Calculated properties

Within rev-vdW-DF2, the reaction MoOF4* → MoOF3* + F* on Mo(110) precovered with 10.7 CO per nm² (1.12 nm² cell) is found to have a Mo-F separation at the saddle point for the dissociating bond of 2.64 Å, an abs(ν_imag) at the TS, rigid slab of 52 1/cm, a q_Bader(ads) at the TS of -0.45 e and a ZPE correction to Ea,fwd of -0.02 eV.